## Si:In (Fd-3m, [In] = 9.2×10²⁰ cm⁻³, 1.85% of Si sites), periodic array of neutral dopants, at the undoped r2SCAN lattice, no spin-orbit coupling
HSE06 on r2SCAN geometries results
remark: not checked against measurements; its carriers are neither clearly free nor bound
doping-induced conduction band edge shift (aligned at the host cores): 0.056 eV
spectral weight retained by the conduction band edge: 97 %
In-projected weight of the conduction-band edge: 2.1 %

## B-doped 3C-SiC (F-43m, 4.5×10²⁰ cm⁻³, 0.926% of C sites substituted), periodic array of neutral dopants, at the undoped r2SCAN lattice, no spin-orbit coupling
DFT (r2SCAN) results
remark: not checked against measurements; its carriers are neither clearly free nor bound
doping-induced conduction band edge shift (aligned at the host cores): 0.022 eV
spectral weight retained by the conduction band edge: 100 %
B-projected weight of the conduction-band edge: 0.3 %
conduction band edge spin splitting (minority minus majority): 0.002 eV

## cubic SiC (3C, F-43m) with 3.12% of the carbon atoms replaced by gallium (1.5×10²¹ cm⁻³), periodic array of neutral dopants, at the undoped r2SCAN lattice, no spin-orbit coupling
HSE06 on r2SCAN geometries results
remark: not checked against measurements
doping-induced conduction band edge shift (aligned at the host cores): 0.036 eV
spectral weight retained by the conduction band edge: 96 %
Ga-projected weight of the conduction-band edge: 3.2 %
conduction band edge spin splitting (minority minus majority): 0.012 eV

## SnO2:S (P42/mnm, 2.08% of the O sublattice, [S] = 1.1×10²¹ cm⁻³), periodic array of neutral dopants, at the undoped r2SCAN lattice, site symmetry m, no spin-orbit coupling
DFT (r2SCAN) results
remark: not checked against measurements; another form is close in energy, and other methods may prefer it
doping-induced conduction band edge shift (aligned at the host cores): 0.111 eV
spectral weight retained by the conduction band edge: 97 %
S-projected weight of the conduction-band edge: 1.7 %

## 4H-SiC (P63mc) with a substitutional Sb concentration of 1.3×10²¹/cm³ (2.78% of C lattice sites), periodic array of neutral dopants, site beside 4 Si (hexagonal), at the undoped r2SCAN lattice, site symmetry 3m, no spin-orbit coupling
TASK on r2SCAN geometries results
remark: not checked against measurements; another form is close in energy, and other methods may prefer it
doping-induced conduction band edge shift (aligned at the host cores): -0.227 eV
spectral weight retained by the conduction band edge: 91 %
Sb-projected weight of the conduction-band edge: 5.6 %

## Si-doped GaN (P63mc, 2.08% of N sites substituted, 9.2×10²⁰ cm⁻³), periodic array of neutral dopants, at the undoped r2SCAN lattice, no spin-orbit coupling
TASK on r2SCAN geometries results
remark: not checked against measurements
doping-induced conduction band edge shift (aligned at the host cores): 0.105 eV
spectral weight retained by the conduction band edge: 94 %
Si-projected weight of the conduction-band edge: 0.7 %
conduction band edge spin splitting (minority minus majority): 0.014 eV

## 4H-SiC (P63mc) with a substitutional In concentration of 3.0×10²¹/cm³ (6.25% of Si lattice sites), periodic array of neutral dopants, site beside 4 C (hexagonal), at the undoped r2SCAN lattice, site symmetry 3m, no spin-orbit coupling
TASK on r2SCAN geometries results
remark: not checked against measurements; another form is close in energy, and other methods may prefer it; its carriers are neither clearly free nor bound
doping-induced conduction band edge shift (aligned at the host cores): 0.221 eV
spectral weight retained by the conduction band edge: 92 %
In-projected weight of the conduction-band edge: 3.9 %
conduction band edge spin splitting (minority minus majority): 0.020 eV

## 3C-SiC (F-43m) with Ga on 6.25% of the C sites (3.0×10²¹ cm⁻³), periodic array of neutral dopants, at the undoped r2SCAN lattice, no spin-orbit coupling
DFT (r2SCAN) results
remark: not checked against measurements; its carriers are neither clearly free nor bound
doping-induced conduction band edge shift (aligned at the host cores): 0.069 eV
spectral weight retained by the conduction band edge: 95 %
Ga-projected weight of the conduction-band edge: 5.5 %